First-principles data

At the r²SCAN level, Co on the Fe site (Co$_\text{Fe}$) (14-fold site) in NbV$_{4}$Fe$_{5}$ (P4/mmm) (substituted fraction x = 1/20) (remark: doubtful) shows a density of electronic states g(E) within roughly 0.4 eV on either side of the Fermi level of 0.899 states/eV per atom, a spin polarization near the Fermi level of 17.79 %, a total spin magnetic moment of the cell of 18.78 μ_B and a largest single-site spin moment (m$_{max}$) of 2.438 μ_B.
At the HSE12s level, the (110) surface of Fe4CoGa (P4/mmm) (8.1 Å film) shows an electron work function of 4.71 eV.
According to GGA-PBEsol, Ti substituting for Sc (site 2 of 2) in YScO3 (R3) (1 in 8) has a ΔE$_{sub}$ of 2.15 eV.
At the HSE level, IrPdSi$_{2}$ (010) (Pmc2$_{1}$) (film thickness 12.1 Å) (remark: doubtful: it includes the strain energy of another functional's geometry) shows a surface energy of 1.95 J/m^2.
At the r²SCAN level, Pt on the Ir site (Pt$_\text{Ir}$) in NaPbIrH$_{6}$ (F$\bar{4}$3m) (substituted fraction x = 1/4) shows a ⟨d⟩ from the doped site to its 6 NNs of 1.648 angstrom.
At the GGA-PBEsol level, Ag on the Mg site (Ag$_\text{Mg}$) in SrMg$_{2}$AuGa (I4mm) (substituted fraction x = 1/10) shows a ΔE$_{sub}$ of 0.19 eV.
At the r²SCAN+rVV10 level, Br on the O site (Br$_\text{O}$) (site 3 of 4) in Ba$_{4}$Zr$_{3}$O$_{10}$ (I4/mmm) (substituted fraction x = 1/20) (remark: doubtful) shows a ΔE$_{sub}$ of 4.22 eV.
At the r²SCAN+rVV10 level, Pb on the Sb site (Pb$_\text{Sb}$) in Bi$_{2}$Sb$_{2}$S$_{3}$ (R$\bar{3}$m) (substituted fraction x = 1/8) shows a computed ε(lowest unoccupied) − ε(highest occupied) of 0.000 eV.
According to SG4, a neutral In-site vacancy (V$_\text{In}$) (13-fold site) in Pd$_{5}$In$_{6}$ (C2/m) (33-atom simulation cell, Pd-rich chemical potentials) (remark: doubtful: it includes the strain energy of another functional's geometry) has a formation energy of 0.81 eV.
At the HSE level, Co on the W site (Co$_\text{W}$) in BaWO$_{4}$ (C2/c) (substituted fraction x = 1/4) shows a unit-cell parameter a of 5.600 angstrom, a c of 12.83 angstrom, a ⟨d⟩ from the doped site to its 4 NNs of 1.660 angstrom and a relative change in volume per atom of -1.204 %.
According to r²SCAN, the (101) surface of La5Ga4Al (P4/mmm) (3.6 Å film) has an electron work function of 3.01 eV.
At the PET-MAD-S 1.6 (machine-learned potential) level, P on the N site (P$_\text{N}$) (next to 3 Hf and 3 V) in HfV$_{3}$Ga$_{2}$N$_{2}$ (P3m1) (substituted fraction x = 1/8) shows a ΔE$_{sub}$ of 2.76 eV.